First-principles data

r²SCAN gives CaSc₃In₄ [R3̄m] an imaginary dielectric function ε2 (interband only) at 3 eV of 13 and an imaginary dielectric function ε2 (interband only) at 5 eV of 7.3.